(010)-oriented WMnGa₂O₈ surface (Cmmm), 10.0 Å thick by DFT-r2SCAN => electron affinity 6.3 eV
BiSF, atomically thin sheet by DFT-r2SCAN (remark: doubtful) => electron affinity 5.0 eV